{"compound": "Al₄GaP₂As₃", "space_group": "No. 8", "method": "HSE06 hybrid DFT", "calculated energy gap [eV]": 2.0}